Within PBEsol, orthorhombic CsRbCaH4 (space group Cmcm) is found to have a hole effective mass (harmonic mean over directions) of 1.089 m_e and a mixing enthalpy with respect to I4/mmm Cs2CaH4 and I4/mmm Rb2CaH4 of 2.705 meV per atom. Within rVV10, orthorhombic NbVO5 (space group Pmn21) is found to have a hole effective mass (harmonic mean over directions) of 2.230 m_e, a GH of 42.14 GPa, a polycrystalline Young's modulus (Hill) of 113.3 GPa, an ω_max(Γ) of the simulation cell of 943.8 1/cm, a ν (Hill average) of 0.344 and a longitudinal sound velocity vl (polycrystalline) of 6.705 km s⁻¹. Within MS1, an isolated sheet of orthorhombic Tl2O2ClBr (space group Pmm2) (3-layer slab) (remark: doubtful) is found to have a hole effective mass (harmonic mean over directions) of 1.912 m_e. monoclinic CuAg2InP2O8 (space group C2/m) was studied in PBEsol (remark: doubtful), where its hole effective mass (harmonic mean over directions) equals 8.342 m_e. monoclinic AuSnAs (space group C2) was studied in HSE06 (remark: doubtful: the gap is so narrow that the bands may be inverted), where its hole effective mass (harmonic mean over directions) equals 0.201 m_e. tetragonal NaAlSe2 (space group I-42d) was studied in r2SCAN, where its hole effective mass (harmonic mean over directions) equals 0.637 m_e, its GH equals 10.85 GPa, its polycrystalline Young's modulus (Hill) equals 29.28 GPa, its single-crystal elastic constant C11 equals 69.28 GPa, its single-crystal elastic constant C12 equals 25.03 GPa and its single-crystal elastic constant C13 equals 28.76 GPa. Within r2SCAN, monoclinic In6GaB3P4As6 (space group C2) (remark: doubtful: the gap is so narrow that the bands may be inverted) is found to have a hole effective mass (harmonic mean over directions) of 0.127 m_e. Within r2SCAN, orthorhombic Na3BaCa2Sb2Bi (space group Amm2) is found to have a hole effective mass (harmonic mean over directions) of 0.337 m_e and a mixing enthalpy with respect to P-62m Na3Ba3Sb2Bi and P-62m Na3Ca3Sb2Bi of 6.146 meV per atom. Sc2CrF8 (space group C2/m) was studied in r2SCAN+rVV10 (remark: doubtful), where its hole effective mass (harmonic mean over directions) equals 3.407 m_e. Zn5SSe2Te2 (space group Cm) was studied in optB88-vdW (remark: doubtful), where its hole effective mass (harmonic mean over directions) equals 0.439 m_e. Within PBEsol, orthorhombic MgZn5GeO8 (space group Immm) is found to have a hole effective mass (harmonic mean over directions) of 0.834 m_e, a GH of 67.18 GPa, a polycrystalline Young's modulus (Hill) of 177.0 GPa, an ω_max(Γ) of the simulation cell of 584.1 1/cm, a mixing enthalpy with respect to Fm-3m Mg6GeO8 and Fm-3m Zn6GeO8 of -1.576 meV per atom and a ν (Hill average) of 0.317. BaSrTiSnO6 (space group F-43m) was studied in mBJ (remark: doubtful), where its hole effective mass (harmonic mean over directions) equals 1.354 m_e. Within r2SCAN, monoclinic Y2AlGaO6 (space group P21/c) is found to have a hole effective mass (harmonic mean over directions) of 1.232 m_e and a mixing enthalpy with respect to Pnma YGaO3 and Pnma YAlO3 of 4.135 meV per atom. Within r2SCAN, BaSrTi2O6 (space group R3m) (remark: doubtful) is found to have a hole effective mass (harmonic mean over directions) of 1.462 m_e. Within r2SCAN+D3(BJ), an isolated sheet of rhombohedral CrS2 (space group R3m) (1L nanosheet) is found to have a hole effective mass (harmonic mean over directions) of 0.836 m_e. BaSr3S4 (space group P4/mmm) was studied in r2SCAN, where its hole effective mass (harmonic mean over directions) equals 0.582 m_e. Within PBEsol, monoclinic Ga2AlAsSe3 (space group Cm) is found to have a hole effective mass (harmonic mean over directions) of 0.677 m_e, a GH of 25.24 GPa, a polycrystalline Young's modulus (Hill) of 62.77 GPa, a ν (Hill average) of 0.243 and a longitudinal sound velocity vl (polycrystalline) of 3.970 km s⁻¹. tetragonal HfGeO4 (space group P4/nbm) was studied in LAK (remark: doubtful), where its hole effective mass (harmonic mean over directions) equals 2.095 m_e. CsRbSr2Sb2 (space group P4mm) was studied in HSE06, where its hole effective mass (harmonic mean over directions) equals 0.822 m_e, its GH equals 6.81 GPa, its polycrystalline Young's modulus (Hill) equals 17.90 GPa, its mixing enthalpy with respect to P4/nmm RbSrSb and P4/nmm CsSrSb equals 1.966 meV per atom, its ν (Hill average) equals 0.314 and its longitudinal sound velocity vl (polycrystalline) equals 2.596 km s⁻¹. orthorhombic BaSr2O3 (space group Immm) was studied in PBEsol (remark: doubtful), where its hole effective mass (harmonic mean over directions) equals 0.902 m_e. Sb2SeTe2 (space group C2/m) was studied in r2SCAN+D3(BJ) (remark: doubtful: the gap is so narrow that the bands may be inverted), where its hole effective mass (harmonic mean over directions) equals 0.106 m_e. Within r2SCAN, orthorhombic MgOsO4 (space group Cmmm) is found to have a hole effective mass (harmonic mean over directions) of 1.393 m_e. monoclinic MgZn2Hg2S3Se2 (space group C2) was studied in PBEsol, where its hole effective mass (harmonic mean over directions) equals 0.236 m_e and its mixing enthalpy with respect to I-4m2 MgZn4S3Se2 and I-4m2 MgHg4S3Se2 equals 3.337 meV per atom. Within PBEsol, Al2V2O7 (space group C2/c) is found to have a hole effective mass (harmonic mean over directions) of 1.961 m_e, a GH of 54.14 GPa, a polycrystalline Young's modulus (Hill) of 142.6 GPa, a max. atomic spin moment ms of 0.775 μ_B, a ν (Hill average) of 0.317 and a longitudinal sound velocity vl (polycrystalline) of 7.505 km s⁻¹. monoclinic Sn4Ge4TeSSe6 (space group Pm) was studied in r2SCAN (remark: doubtful: the gap is so narrow that the bands may be inverted), where its hole effective mass (harmonic mean over directions) equals 0.187 m_e. Within HLE17, monoclinic In4TeSe2S (space group Pm) is found to have a hole effective mass (harmonic mean over directions) of 0.310 m_e. Re2SSe3 (space group P-1) was studied in MS0 (remark: doubtful), where its hole effective mass (harmonic mean over directions) equals 1.161 m_e. Within HISS, monoclinic CuCdAlS3 (space group Cm) (remark: doubtful) is found to have a hole effective mass (harmonic mean over directions) of 0.942 m_e. rhombohedral Li4SrAs2 (space group R-3m) was studied in PBEsol, where its hole effective mass (harmonic mean over directions) equals 0.340 m_e, its GH equals 33.92 GPa, its polycrystalline Young's modulus (Hill) equals 79.06 GPa, its single-crystal elastic constant C11 equals 96.94 GPa and its single-crystal elastic constant C12 equals 16.57 GPa. Within LDA, La2PbO5 (space group Pbam) (remark: doubtful) is found to have a hole effective mass (harmonic mean over directions) of 1.788 m_e. monoclinic Zn2SnSe3S (space group Cm) was studied in SOGGA11, where its hole effective mass (harmonic mean over directions) equals 0.646 m_e, its median energy of optical transitions equals 5.323 eV and its mixing enthalpy with respect to P-42m Zn2SnSe4 and P-42m Zn2SnS4 equals 4.837 meV per atom. tetragonal ZrGe2N4 (space group I-42d) was studied in r2SCAN, where its hole effective mass (harmonic mean over directions) equals 0.824 m_e.